orthorhombic RhNiCu₂Al₄ in Imma, #74
functional: LDA (VWN)
electronic density of states near the Fermi level (within about 0.4 eV): 0.303 states/eV per atom

monoclinic CoPtNi₆Si₈ in Pm, #6, (001)-plane biaxial strain: -3%
functional: DFT-PBEsol
electronic density of states near the Fermi level (within about 0.4 eV): 0.266 states/eV per atom
strain energy: 17.25 meV per atom
⟨σ∥⟩ (tension positive): -7.625 GPa

hexagonal TiNbAlC in P6̄m2, #187
functional: WC
electronic density of states near the Fermi level (within about 0.4 eV): 0.374 states/eV per atom

orthorhombic MgFe₂O₃ in Immm, #71
functional: DFT-r2SCAN
electronic density of states near the Fermi level (within about 0.4 eV): 0.396 states/eV per atom
DOS spin polarization near EF: -100 %
maximum site-projected spin moment: 3.656 Bohr magnetons

hexagonal SrCaPt₆Al₄ in P6/mmm, #191, at the lattice parameters of SrCaPt₆Ga₄
functional: PBEsol+SOC
remark: doubtful
electronic density of states near the Fermi level (within about 0.4 eV): 0.283 states/eV per atom

tetragonal CrPt₉Cu₂ in P4/mmm, #123
functional: DFT-HSE06
electronic density of states near the Fermi level (within about 0.4 eV): 0.602 states/eV per atom
DOS spin polarization near EF: 5.61 %
maximum site-projected spin moment: 3.183 Bohr magnetons

orthorhombic AlIn in Pmmn, #59
functional: DFT-HSE06
remark: doubtful: the k-mesh, or the interpolation on it, may be too coarse
electronic density of states near the Fermi level (within about 0.4 eV): 0.425 states/eV per atom

orthorhombic CV₂
functional: DFT-HSE06
electronic density of states near the Fermi level (within about 0.4 eV): 0.346 states/eV per atom

5H-BaCrO₃ in P3̄m1, #164, at the lattice parameters of BaVO₃
functional: OFR2
electronic density of states near the Fermi level (within about 0.4 eV): 0.464 states/eV per atom
DOS spin polarization near EF: 98.90 %
maximum site-projected spin moment: 2.143 Bohr magnetons

CdO in Fm-3m
functional: LDA (VWN)
electronic density of states near the Fermi level (within about 0.4 eV): 0.310 states/eV per atom

orthorhombic TiIrSi in Pnma, #62
functional: optB88-vdW
electronic density of states near the Fermi level (within about 0.4 eV): 0.655 states/eV per atom

orthorhombic CoPd₂ in Cmcm, #63, moments alternating up-down-up-down
functional: DFT-PBEsol
electronic density of states near the Fermi level (within about 0.4 eV): 1.714 states/eV per atom
maximum site-projected spin moment: 1.815 Bohr magnetons
energy referenced to the solution from a parallel initial spin alignment: 279.1 meV per Co atom

CoAg in R-3m, no spin
functional: DFT-HSE06
electronic density of states near the Fermi level (within about 0.4 eV): 0.815 states/eV per atom

trigonal TiWMn₄ in P3̄m1, #164
functional: DFT-HSE06
electronic density of states near the Fermi level (within about 0.4 eV): 0.821 states/eV per atom

LaY3Ag4O4 in I4mm
functional: DFT-r2SCAN
electronic density of states near the Fermi level (within about 0.4 eV): 0.203 states/eV per atom

cubic Ta₁₅Ru in Pm3̄m, #221, under 10 GPa pressure
functional: LAK
electronic density of states near the Fermi level (within about 0.4 eV): 1.051 states/eV per atom

monoclinic IrPtCo₆Si₄ in Pm, #6, (001)-plane biaxial strain: +1%, cell clamped out of plane
functional: DFT-r2SCAN
electronic density of states near the Fermi level (within about 0.4 eV): 0.552 states/eV per atom
DOS spin polarization near EF: -35.97 %
maximum site-projected spin moment: 1.292 Bohr magnetons

trigonal Hf₃SnSe₇Te in P3m1, #156, (0001)-plane biaxial strain: +1.6%
functional: DFT-HSE06
remark: doubtful: the average over energy may be far from the value at the Fermi level itself, and can even change the other way
electronic density of states near the Fermi level (within about 0.4 eV): 0.074 states/eV per atom

hexagonal Mo₃NbSe₈ in P6̄m2, #187
functional: r²SCAN+D3(BJ)
electronic density of states near the Fermi level (within about 0.4 eV): 0.221 states/eV per atom

triclinic Hf₁₂Te₃S in P1, #1, (001)-plane biaxial strain: +3.6%, cell clamped out of plane
functional: rev-vdW-DF2
electronic density of states near the Fermi level (within about 0.4 eV): 0.668 states/eV per atom

tetragonal TaNbZn₄Tl₂ in P4/mmm, #123, (110)-plane biaxial strain: -1%
functional: WC
electronic density of states near the Fermi level (within about 0.4 eV): 0.314 states/eV per atom

orthorhombic Zr₂TiCo₂Si₃ in Cmc2₁, #36
functional: DFT-HSE06
electronic density of states near the Fermi level (within about 0.4 eV): 0.504 states/eV per atom

CrFe2Ni9 in P4/mmm
functional: OFR2
electronic density of states near the Fermi level (within about 0.4 eV): 0.904 states/eV per atom
DOS spin polarization near EF: -15.85 %
maximum site-projected spin moment: 2.979 Bohr magnetons

orthorhombic Hf₂TiNi₄Ge₄ in Immm, #71
functional: SOGGA11
electronic density of states near the Fermi level (within about 0.4 eV): 0.451 states/eV per atom

trigonal B₅AlP₅As in P3m1, #156, uniaxial [112̄0] strain of +3%
functional: SCAN
electronic density of states near the Fermi level (within about 0.4 eV): 0.038 states/eV per atom

Ti8NiHg3 in P4/mmm, on the lattice of Ti8NiZn3
functional: HISS
electronic density of states near the Fermi level (within about 0.4 eV): 0.535 states/eV per atom

trigonal MoSn₃Se₈ in P3m1, #156, at the lattice parameters of MoSn₃S₈
functional: rev-vdW-DF2
remark: doubtful
electronic density of states near the Fermi level (within about 0.4 eV): 0.299 states/eV per atom

trigonal IrCoCu₂Al₆ in P3̄m1, #164, P3̄m1 ordering, 33% unlike pairs
functional: DFT-PBEsol
electronic density of states near the Fermi level (within about 0.4 eV): 0.286 states/eV per atom
energy relative to the P3m1 ordering: 0.159 meV per atom

triclinic HfZr₂CrC₄ in P1̄, #2, P1̄ ordered phase
functional: DFT-PBEsol
electronic density of states near the Fermi level (within about 0.4 eV): 0.383 states/eV per atom
DOS spin polarization near EF: 43.94 %
maximum site-projected spin moment: 1.485 Bohr magnetons
energy relative to the C2/m ordering: 10.11 meV per atom

triclinic C₂₀H₂₀F₆O₄PS₁₂ in P1̄, #2, under 1.5 GPa pressure
functional: HSE06+D3(BJ)
electronic density of states near the Fermi level (within about 0.4 eV): 0.056 states/eV per atom

WReSeTe3 in P3m1
functional: vdW-DF-cx
electronic density of states near the Fermi level (within about 0.4 eV): 0.568 states/eV per atom

orthorhombic Ru₂CoNiAl₄ in Immm, #71
functional: DFT-r2SCAN
electronic density of states near the Fermi level (within about 0.4 eV): 0.331 states/eV per atom
ΔE relative to the P4/mmm ordered structure (100% unlike pairs): 5.615 meV per atom